Simulation summary

Crystal, Space group, System, Functional, Remark, Result, lab value
HfPdIn, P31m, "Pb substituting for In, 1 in 9", OFR2, -, N(E) within ~0.4 eV of E_F 0.481 states/eV per atom, -
PdCuZnAl, F-43m, "(110) surface, 8.4 Å film", r²SCAN, -, mean distance to the closest neighbouring atom 2.540 Å; extent of the slab's atomic coordinates along the surface normal 6.441 Å; shortest nearest-neighbor distance 2.506 Å, -
hexagonal calcium copper arsenide (CaCuAs), No. 187, "neutral oxygen in an interstitial position, simulation box of 24 atoms", r2SCAN+D3(BJ), -, N(E) within ~0.4 eV of E_F 0.227 states/eV per atom, -
rhombohedral zirconium titanium niobium nitride (Zr₃TiNb₃N₈), No. 166, "neutral zirconium-site vacancy, 30-atom cell, chemical potentials of the pure elements", HSE06, doubtful: it includes the strain energy of another functional's geometry, formation enthalpy 3.48 eV, -
orthorhombic zirconium palladium silicide (ZrPd₂Si₂), No. 36, "(010) face, thickness t = 5.6 Å", r2SCAN+D3(BJ)-ATM+SOC, -, E_vac − E_F 4.19 eV, -
intermetallic Pt₃Cu, -, "film with its surfaces parallel to the (110) planes, thickness ≈ 10 Å, indexed as {100} in the underlying cubic cell, Pd substituted for the outermost Pt", r²SCAN, -, E_vac − E_F 4.98 eV, -
orthorhombic Cd₃Se₂Te (010) surface, No. 44, thickness t = 6.6 Å, LDA, doubtful: it includes the strain energy of another functional's geometry, γ_surf 0.51 J m⁻², -
chalcopyrite GaCuSe₂, No. 122, -, HSEsol, -, calculated E_g^dir 1.207 eV, "band gap = 1.68 eV (chalcopyrite, 300 K)"
Zr3Pt5, P4/mmm, "Sc substituting for Zr (14-fold site), 1 in 12", HSE06, -, N(E) within ~0.4 eV of E_F 0.358 states/eV per atom, -
tetragonal intermetallic Nb₂Rh₉Zn, No. 123, "neutral antisite zinc on the niobium sublattice, 48-atom cell, chemical potentials of the pure elements", N12, doubtful: it includes the strain energy of another functional's geometry, formation enthalpy 1.67 eV, -
tetragonal YOCl, P4/nmm, "(100) surface, 9.7 Å film", LAK, doubtful: it includes the strain energy of another functional's geometry, γ_surf 0.90 J m⁻², -
La2ZrPd9, P4/mmm, "neutral Zr-on-La antisite, 24-atom cell, from the pure elements", PBEsol, -, formation enthalpy -0.12 eV, -
monoclinic Ga₆P₅Sb, No. 8, -, HSE06, -, calculated band gap 1.19 eV, -
CoNi7, Fm-3m, "Pt substituting for Ni (next to 12 Ni), 1 in 28", OFR2, -, N(E) within ~0.4 eV of E_F 1.272 states/eV per atom; spin polarisation in the vicinity of the Fermi level -70.56 %; M_tot per cell 25.11 μB; largest single-site spin moment (m_max) 1.794 μB, -
NbRu2Al, Fm-3m, "Sb substituting for Ru, 25% Sb", HSE12, -, N(E) within ~0.4 eV of E_F 0.246 states/eV per atom, -
hexagonal tantalum molybdenum carbide (TaMo₂C), No. 194, -, PBEsol, -, calculated band gap 0.00 eV, -
tetragonal PuOF (100) surface, No. 129, thickness t = 5.9 Å, r²SCAN, -, largest single-site spin moment (m_max) 5.010 μB, -
intermetallic MnCoPtGa, -, "film with its surfaces parallel to the (110) planes, approx. thickness 8 Å, Ni instead of the outermost Co", HSE06, -, N(E) within ~0.2 eV of E_F 0.251 states/eV per atom; spin polarisation in the vicinity of the Fermi level -6.19 %; largest single-site spin moment (m_max) 4.318 μB, -
intermetallic BaMgAu₂Zn, -, "film with its surfaces parallel to the (100) planes, approximately 9 Å thick", WC, -, calculated band gap 0.00 eV, -
skutterudite IrAs₃, -, -, B1WC, -, calculated largest spacing between adjacent energy levels near the Fermi level 0.901 eV; calculated electronic gap between occupied and empty levels 0.901 eV, -
cubic Si, No. 206, "substitutional niobium, 1-in-64 replacement", LDA, doubtful: it includes the strain energy of another functional's geometry, substitutional energy 1.55 eV, -
InAl5N6, P3m1, "neutral N vacancy (site 6 of 6), 48-atom cell, from the pure elements", PBEsol, -, formation enthalpy 1.31 eV, -
triclinic gadolinium vanadium oxide (Gd₂V₂O₇), No. 2, "neutral gadolinium-site vacancy (site 1 of 2), simulation box of 44 atoms", r2SCAN0, not the ground state; doubtful, calculated largest spacing between adjacent energy levels near the Fermi level 2.140 eV, -
rhombohedral lithium strontium arsenide (Li₄SrAs₂), No. 166, -, HSE06, -, lattice constant a 4.391 Å; cell parameter along the c axis 24.00 Å; density 3.296 g cm⁻³; mean distance to the closest neighbouring atom 2.671 Å; shortest nearest-neighbor distance 2.546 Å, -